We ran DFT (r2SCAN) on In₃O₇P [R3m, rhombohedral] and found that its electron density-of-states effective mass is 0.31 m_0, its CB effective density of states at 300 K is 4.4e+18 cm⁻³, its energy separation to the next conduction band is 4.53 eV, its hole effective mass m_p* is 4.5 m_0, its hole density-of-states effective mass is 9.1 m_0 and its N_V (300 K) is 6.9e+20 cm⁻³.
When monoclinic Li₃V₂P₃O₁₂ is calculated with r²SCAN+U shifted to the HSE06 gap, the lowest photon energy with direct absorption coefficient α_dir ≥ 1 μm⁻¹ is 3.20 eV, the computed absorption threshold measured from the band-gap energy is 0.08 eV, the lowest photon energy with direct absorption coefficient α_dir ≥ 10 μm⁻¹ is 5.20 eV, the absorption coefficient at 589 nm from direct transitions is 0.00 per μm and the ideal PCE at 0.5 μm absorber thickness (direct transitions only) is 2.5 %.
We ran r²SCAN+rVV10 on CuAg₂Br₄ [I-42m, tetragonal] and found that its electron band mass is 9.80 m_0.
When La2Pt2Bi [P4/mbm] is calculated with r²SCAN+rVV10, the shear modulus G is 27.8 GPa, the elastic modulus (E) is 75.8 GPa, the Poisson's ratio (μ) is 0.36, the density is 11.6 g cm⁻³, the modulus of hydrostatic compression is 91.5 GPa and the elastic anisotropy index Aᵁ is 0.20.
We ran DFT (r2SCAN) on CsZn₂BO₃F₂ [R32, rhombohedral] and found that its hole effective mass in the ab plane is 1.5 m_0.
When C13H18N2OS [Cc] is calculated with r²SCAN+rVV10, the band gap pressure coefficient is 7.3 meV/GPa, the computed band-gap deformation potential dE_g/d ln V is -0.08 eV, the computed logarithmic volume derivative of the minimum direct bandgap is 0.03 eV and the modulus of hydrostatic compression is 11.6 GPa.
When IrB [Cmcm, orthorhombic] is calculated with DFT (r2SCAN), the Ir 5d partial density of states at the Fermi level per eV per Ir atom is 0.13 and the B 2p partial density of states at the Fermi level per eV per B atom is 0.052.
When BiCaNa₂H [P4/mmm, tetragonal] is calculated with DFT (r2SCAN), the average volume of sodium atoms by Bader partitioning is 10.1 Å3, the average volume of calcium atoms by Bader partitioning is 16.0 Å3, the average volume of bismuth atoms by Bader partitioning is 61.1 Å3 and the average volume of hydrogen atoms by Bader partitioning is 15.4 Å3.
We ran r²SCAN+rVV10 shifted to the HSE06 gap on Al₂Se₃ [P2₁/c, monoclinic] and found that its refractive index at 589 nm approximately along c* is 2.37, its n (E ∥ b, λ = 589 nm) is 2.40 and its refractive index at 589 nm in a direction 9° from the a axis is 2.42.
We ran DFT (r2SCAN) on InPd₂La [Pmma, orthorhombic] and found that its ε_2 at 0.5 eV excluding the intraband (Drude) term is 48, its ε_2 at 0.75 eV excluding the intraband (Drude) term is 44, its ε_2 at 1 eV excluding the intraband (Drude) term is 29, its ε_2 at 1.25 eV excluding the intraband (Drude) term is 23, its ε_2 at 1.5 eV excluding the intraband (Drude) term is 22 and its ε_2 at 2 eV excluding the intraband (Drude) term is 17.
We ran DFT (r2SCAN) on Rh₃Ce₃Si₂ [Pnma, orthorhombic] and found that its saturation magnetization is 0.20 T and its Fermi-level spin polarization is 48 %.
When V₃MoP₆O₂₄ [P1, triclinic] is calculated with r²SCAN+U, the average spin moment m_s per Mo site including the moments it induces is 2 μ_B.
We ran DFT (r2SCAN) on AgRhCa₂ [P4/mmm, tetragonal] and found that its Fermi-level density of states is 0.32 per eV per atom.
We ran DFT (r2SCAN) on Ti₄AlS₈ [F-43m, cubic] and found that its aluminum electric field gradient (V_zz) is -0.02 ×10²¹ V/m², its titanium electric field gradient (V_zz) is 1.90 ×10²¹ V/m², its asymmetry parameter of the electric field gradient at Ti is 0.02, its absolute value of the nuclear quadrupole coupling constant of titanium is 11.3 MHz and its highest NQR transition frequency for Ti is 2.43 MHz.
We ran r²SCAN+U on CrLa₂O₅ [Pnma, orthorhombic] and found that its stiffness coefficient c11 is 173 GPa, its stiffness coefficient c12 is 89.5 GPa, its stiffness coefficient c13 is 83.3 GPa, its stiffness coefficient c22 is 234 GPa, its stiffness coefficient c23 is 81.4 GPa and its stiffness coefficient c33 is 144 GPa.
We ran DFT (r2SCAN) on AlAgBa [C2/m, monoclinic] and found that its stiffness coefficient c44 is 18.3 GPa, its stiffness coefficient c55 is 4.8 GPa, its stiffness coefficient c66 is 20.5 GPa, its stiffness coefficient c15 is -4.9 GPa, its stiffness coefficient c25 is -5.7 GPa and its stiffness coefficient c35 is 2.9 GPa.
When SnGaCuSe₄ [I-4, tetragonal] is calculated with r²SCAN+rVV10, the shear modulus G is 24.2 GPa, the elastic modulus (E) is 61.1 GPa, the Poisson's ratio (μ) is 0.26, the density is 5.49 g cm⁻³, the modulus of hydrostatic compression is 42.6 GPa and the elastic anisotropy index Aᵁ is 0.83. Experimentally, SnGaCuSe4 (tetragonal) has a density of 5.49 g/cm³ (experimental).
We ran DFT (r2SCAN) on GdCo3P2 [Pmmn] and found that its P 3p orbital occupancy per atom is 3.7 and its centroid of the occupied P 3p PDOS (E_F = 0) is -5.00 eV.
When AlAuCu₂Se₄ [I-42m, tetragonal] is calculated with DFT (r2SCAN), the L* is 30, the a* value is 13, the colour coordinate b* is -22 and the chroma (C*_ab) is 25.
When Al₅TiMg₂ [I4/mmm, tetragonal] is calculated with DFT (r2SCAN), the Ti 3d partial density of states at the Fermi level per eV per Ti atom is 0.93 and the Al 3p partial density of states at the Fermi level per eV per Al atom is 0.23.
We ran DFT (r2SCAN) on PaMnLiS₄ [Imma, orthorhombic] and found that its ΔH_f is -1.54 eV atom⁻¹.
We ran r²SCAN shifted to the HSE06 gap on NaNbO3 [Pm-3m] and found that its lowest photon energy with direct absorption coefficient α_dir ≥ 10 μm⁻¹ is 3.93 eV, its absorption coefficient at 589 nm from direct transitions is 0.00 per μm and its ideal PCE at 0.5 μm absorber thickness (direct transitions only) is 0.1 %.
When GaCo₄Y₄ [C2/m, monoclinic] is calculated with DFT (r2SCAN), the distance between nearest cobalt atoms is 2.25 Å, the distance between the nearest cobalt and gallium atoms is 2.46 Å and the distance between the nearest yttrium and cobalt atoms is 2.87 Å.
When Sn₄Ag₃MgLa₂ [P-4m2, tetragonal] is calculated with DFT (r2SCAN), the L* is 77, the a* value is 1, the colour coordinate b* is 0.00 and the chroma (C*_ab) is 1.